Calculated properties

compound & space group & system & theory & result \\
\hline
PdNiGeSi & Pmn21 & - & PET-OMat-S (machine-learned potential) & incompressibility 135 GPa \\
Ga2S2Te (100) & I41md, no. 109 & 7.2 Å film & DFT-PBE & E_vac − E_VBM 5.28 eV \\